Calculated properties

- Pd3ZnIn2 (space group P4/mmm), Pt substituting for Pd (next to 4 In, 6 Pd and 4 Zn), 1 in 12: r2SCAN substitution energy 0.02 eV
- MgGa2SiN4 (space group I-42m), (100) surface, 9.1 Å film: N12 ionization potential 5.70 eV
- Ga₂GeSe (space group I4̄2d, no. 122): HSE06 lattice constant a 5.749 Å, lattice constant c 11.63 Å, density 5.030 g/cm³, mean distance to the nearest neighbour 2.466 Å, shortest distance between two atoms 2.432 Å
- Cs2LiAlCl6 (space group P-3m1), Sn substituting for Al, 16.7% Sn: BLYP theoretical widest gap near the Fermi level 3.058 eV, theoretical gap between filled and empty levels 0.231 eV
- Sn₄Ir (space group C2/m, no. 12), neutral H in an interstitial position, 30-atom cell, Ir-rich: vdW-DF-cx (remark: doubtful: it includes the strain energy of another functional's geometry) defect formation energy 0.44 eV
- InAlGa₂Mn₂ (space group Amm2, no. 38): HSE06 (remark: doubtful) energy of mixing from MnGaAl and MnGaIn in the Amm2 structure 19.57 meV/atom
- Rb₂TeO₂F₄(101) slab (space group I4/m, no. 87), 5.1 Å film: r2SCAN ionization potential 6.52 eV
- trivanadium heptoxide (space group Pmmn, no. 59): vdW-DF theoretical widest gap near the Fermi level 1.682 eV, theoretical gap between filled and empty levels 0.000 eV
- V2MoMn (space group F-43m), (110) surface, 4.2 Å film: WC work function 4.18 eV
- copper(I) dicyanamide (space group Cmcm, no. 63), substitutional Sn on the Cu site, 1 in 6: DD-r2SCANH theoretical gap between filled and empty levels 0.000 eV
- CuVO3 (space group Cm), (010) surface, 11.0 Å film: HSE06 theoretical smallest direct gap 0.530 eV
- PdNb, thin (101)-oriented layer, about 9 Å thick ({111} on the underlying cubic axes): PBEsol density of states within about 0.2 eV of the Fermi level 0.993 states/eV per atom
- MoNb₂Si₂ (space group P4/mbm, no. 127), neutral C in an interstitial position, 30-atom cell: r2SCAN density of states within about 0.4 eV of the Fermi level 0.620 states/eV per atom
- potassium tribromide (space group R3̄m, no. 166), neutral K monovacancy, 32-atom cell: PBEsol (remark: doubtful: the moment doesn't fit the electron count, so bands are partly filled on this k-mesh) theoretical widest gap near the Fermi level 2.030 eV, theoretical gap between filled and empty levels 0.000 eV
- In₄TeSe₂S (space group Pm, no. 6), substitutional Ge on the In site (site 4 of 8), 1 in 16: rVV10 (remark: doubtful: the moment doesn't fit the electron count, so bands are partly filled on this k-mesh) net spin moment of the cell 0.628 μB, largest spin moment on one atom 0.071 μB
- A15 AuZr₃, substitutional In on the Au site, 1 in 8: WC density of states within about 0.4 eV of the Fermi level 1.021 states/eV per atom
- Sb₂SSeTe, substitutional Sn on the Sb site (site 4 of 6) in a sheet, 1 in 18: r2SCAN (remark: doubtful: the cells may differ in a second way, such as a distortion that only some of them made, so their differences needn't come from the stated change) work function 5.25 eV
- Au₃InSbBi(001) slab (space group P2₁/m, no. 11), 8.8 Å film: rev-vdW-DF2 work function 4.58 eV
- Fe8N (space group I4/mmm): PBEsol volume 10.6 Å³ per atom
- α-copper indium diselenide: HSE06 theoretical widest gap near the Fermi level 0.763 eV, theoretical gap between filled and empty levels 0.763 eV [observed: band gap 1.0 eV]
- Mg8Au3Sn2 (space group Cmmm), (010) surface, 20.5 Å film: optB88-vdW work function 4.44 eV
- Zn₂NiSc₃(110) slab (space group P4/mmm, no. 123), 9.1 Å film: r2SCAN surface energy 1.41 J/m²
- Ta₂Te₂Se, neutral Se monovacancy in a sheet, 30-atom cell, from the pure elements: PBEsol defect formation energy 3.05 eV
- TiNb₂C₃ (space group C2/m, no. 12), substitutional O on the C site (site 1 of 2), 1 in 18: PBEsol density of states within about 0.4 eV of the Fermi level 0.319 states/eV per atom